Calculated properties

Si on Al's site next to a vacancy of N in wurtzite AlN (P63mc) (charge -3, spin 1/2, about Cs symmetry, nucleus: Al with 4 N at 1.81 to 1.93 Å, 3.24 Å from the atom with the most spin, mean of 2 alike) was studied in HSE06 hybrid DFT, where its ²⁷Al C$_{Q}$ equals -9.43 MHz, its EFG asymmetry parameter η equals 0.24, its atomic spin population (Voronoi partitioning) equals -0.001 electrons and its N$_{p}$↑ − N$_{p}$↓ in the atom's PAW sphere equals -0.001 electrons.
Mg replacing Al in θ-alumina (C2/m) (charge 0, spin 1/2, on the Al site with 6 O at a mean 1.93 Å, about C1 symmetry, nucleus: Al with 4 O at 1.73 to 1.83 Å, 1.83 Å from the atom with the most spin) was studied in PBEsol on HSE06 geometries (remark: HSE06, which gave the structure, may spread the hole too far), where its ²⁷Al C$_{Q}$ equals 8.05 MHz and its atomic spin population (Voronoi partitioning) equals -0.002 electrons.